First-principles data

Within r2SCAN-D4//ωB97X-D3(BJ), the reactant complex of the gas-phase protolysis HfF4 + (CH3)3CNH2 → Hf((CH3)3CNH)F3 + HF (singlet) (remark: not checked against measurements) is found to have a ΔH(298 K) relative to separated reactants of -109.4 kJ mol⁻¹.
Si-Br acid hydrolysis of Si(SiH$_3$)$_3$-Br with H$_3$O⁺ (halogen-etched Si cluster model, aqueous) (1 further explicit water, etchant at 1 mol/L, associative path) was studied in DLPNO-CCSD(T)/CBS//B3LYP-D4 plus ωB97M-V/SMD solvation (remark: this method missed its lab check; with so few waters the separated reactants lie too high, so the etchant seems too reactive), where its ΔG$_{RC}$ relative to isolated reactants (T = 25 °C) equals 41.7 kJ mol⁻¹, its free energy ΔG of the reaction intermediate referenced to infinitely separated reactants (adduct, 25 °C) equals 85.7 kJ mol⁻¹ and its ΔG of the product complex vs. separated reactants (25 °C) equals 85.9 kJ mol⁻¹.
Within RPBE ΔSCF on r2SCAN+rVV10 geometries, a C atom (bonded to 3 H and C; one of 6 alike) of intact adsorbed SiH2(NHtBu)2 on adsorbate-free Cu(111) (adsorption density 0.67 nm⁻²) (remark: not checked against measurements; the hole is probably overscreened in this small cell; a charge-transfer final state, so the main line may lie higher) is found to have a core-level C 1s binding-energy shift (relative to C bonded to 3 H and C in gaseous SiH2(NHtBu)2, after adding the adsorbate-free surface's work function) of -0.02 eV.
interstitial O near the a-HfO$_2$/a-InGa$_3$Zn$_2$O$_8$ interface (0.7 Å from interface 1 in a-HfO$_2$, bonded to 1 O for q = +2 and to 2 Hf + 2 Zn for q = -2) was studied in TASK (remark: one site in one model; the glass itself may hold the carrier; not converged with the cell's size; its depth differs with its charge; the same calculation in HSE06 missed its lab check), where its defect level (+2/+1) above E$_V$ of a-InGa$_3$Zn$_2$O$_8$ equals 0.67 eV.
A C atom (in C2H6N; bonded to 3 H and N; one of 2 alike) of the adsorbed product of the step Zr(NMe2)4 → Zr(NMe2)3* + NMe2* on bare TiN(100) (coverage 0.86 per nm²) was studied in r2SCAN ΔSCF on r2SCAN+rVV10 geometries (remark: not checked against measurements; the program warned about the relaxation's electronic state; the product may have lower forms; the hole is probably overscreened in this small cell), where its core-level C 1s binding-energy shift (relative to C bonded to 3 H and N in gaseous Zr(NMe2)4, a mean over 8 such atoms, after adding the adsorbate-free surface's work function) equals -2.01 eV and its final-state (screening) part of the C 1s shift (relative to C bonded to 3 H and N in gaseous Zr(NMe2)4, a mean over 8 such atoms, after adding the adsorbate-free surface's work function) equals -1.93 eV.
N$_2$(ads) on N(CH$_3$)$_2$-precovered Mo(110) with a N(CH$_3$)$_2$ areal density of 4.5 × 10^14 cm⁻² (surface cell area 1.12 nm²) was studied in rev-vdW-DF2 (remark: this method missed its lab check on clean surfaces), where its adsorption energy, with more negative values meaning stronger binding equals -1.25 eV and its shift in adsorption energy vs. the clean surface (positive if weaker) equals 0.35 eV.
Within transition-state theory on rev-vdW-DF2//r2SCAN+rVV10, the reaction W(CO)6 → W(CO)5* + CO* (dissociative adsorption) on pristine Au(111) surface (1.16 nm² surface cell) (remark: r2SCAN+rVV10 missed its lab check on barriers; a barrierless path may exist) is found to have a log10 k (s⁻¹) for barrier crossing from the adsorbed state, 300 °C of 4.9 and a log10 k (s⁻¹) for barrier crossing from the adsorbed state, 400 °C of 5.9.
An N atom (bonded to C and Ta; accepting an H bond from O) of intact adsorbed Ta(NtBu)(NMe2)3 on hydroxyl-terminated α-Al$_2$O$_3$(0001) at a bridging OH coverage of 15.3 nm⁻² (adsorption density 0.73 nm⁻²) was studied in HSE06 ΔSCF on r2SCAN+rVV10 geometries (remark: its lab check passed, but had no case like this), where its N 1s binding energy (referenced to the vacuum level of the adsorbate-free surface, calibrated to one measured line) equals 400.82 eV.
The complex formed by an As atom occupying a N lattice site and a B atom occupying a Ga lattice site in hexagonal GaN (charge +4, C1 symmetry, local vibrational mode: the 3rd highest of 5 found about its light atoms, mostly of atoms other than the defect's B) was studied in PBEsol at r2SCAN's lattice (remark: further local modes may be missing; may lie within the host's longitudinal optical band), where its harm. freq. equals 729 cm⁻¹.
gaseous In2(dmae)2(Me)4 in the saturated vapor over solid In2(dmae)2(Me)4 (molecular crystal, space group Pna21) was studied in PBE0-D4//rev-vdW-DF2 (remark: the same calculation in rev-vdW-DF2 missed its lab check on differences between like compounds; melting and decomposition are ignored; this method overstates metal-organics' vapor pressures, on average over tenfold), where its gas-phase mole fraction at the 1 Torr saturation temperature equals 1.
Within one-shot HSE06 on r2SCAN+rVV10 orbitals and geometries, a free-standing (10-10) film of 6 cation layers cut from wurtzite (P63mc) ZnO (2×1 cell, bare, doped with 1 Ca for Zn per 34 Å² cell, dopants in the outermost cation layer) (remark: not checked against measurements; the k-mesh can miss a band edge) is found to have an E$_{vac}$ − E$_{VBM}$ at the surface closest to the dopants of 4.97 eV, an ionisation energy of the far face of 7.01 eV, a surface electron affinity on the side of the slab closer to the dopants of 2.48 eV, an electron affinity E$_{ea}$ of the film face away from the dopants of 4.52 eV and a theoretical bandgap (counting any surface states) of 2.49 eV.
trifluoroacetylacetone (enol) adsorbed on bare monoclinic HfO2(-111) (undissociated, 0.76 molecules/nm²) was studied in r2SCAN+rVV10 (remark: at best metastable, as a reacted form is lower in r2SCAN+rVV10), where its Q$_{Bader}$(adsorbate), net equals -0.17 e and its E$_{vac}$(after adsorption) − E$_{vac}$(before adsorption) equals -0.30 eV.
Within HSE06, the complex formed by a Zr atom occupying a Ge lattice site and the Ge vacancy in rutile GeO$_2$ [P4$_2$/mnm, No. 136] (most stable configuration on the diffusion path) (remark: a rival form or path lies close; not checked against measurements) is found to have a defect relaxation volume in charge state -4 at E$_F$ = E$_{VBM}$ of 22.2 Å³ and a relaxation volume for q = -4, E$_F$ at the CBM of -11.7 Å³.
Within PBEsol on HSE06 geometries, substitutional Nb in diamond-cubic Ge [Fd$\bar{3}$m, No. 227] (at the measured lattice, charge -1, spin 1, about Td symmetry, nucleus: Ge with 3 Ge at 2.44 Å and 1 Nb at 2.53 Å, 2.53 Å from the atom with the most spin, mean of 4 alike) (remark: the isotropic part lacks core polarization) is found to have an isotropic ⁷³Ge hyperfine constant of 13.3 MHz and a uniaxial part (A∥ − A$_{iso}$)/2 of the Ge-73 hyperfine tensor of 0.34 MHz.
Within TASK, a Ga dangling bond (backed by three N) with added NH2 near the interface of SiO2 on the polar faces of GaN (0.7 Å into the GaN from interface 1, the Ga face, (0001), of GaN against SiO2) (remark: one site in one model; shallow levels aren't counted; a lower structure may be missing; the passivant also bonds to other atoms; its depth differs with its charge) is found to have a defect charge q stable over the whole GaN bandgap of 0.00 e.
The band of the O-H stretch of hydrogen-bonded OH bonded to Si (one mode per cell) at the reacting site after the step O-H* + Hf(OEt)4 → O-Hf(OEt)3* + EtOH on SiO$_2$(101) (α-cristobalite, 4.9 single silanols/nm²) (cell area 1.6 nm²) was studied in r2SCAN+rVV10 (remark: not checked against measurements; the product may have lower forms), where its infrared intensity per cell for polarization perpendicular to the surface equals 250 km/mol.